Calculated properties

Mo(CH3)Cl4* + H* → MoCl4* + CH4* on Mo(110) by harmonic transition-state theory on r2SCAN+rVV10//rev-vdW-DF2 (remark: the same calculation in rev-vdW-DF2 missed its lab check on barriers; the path may rise further; only an estimate, as no saddle converged; a reactant or product has no intact minimum; further bonds break past the saddle) -> base-10 logarithm of the per-site reverse rate constant in s⁻¹ at 300 °C and unit coverages 3.8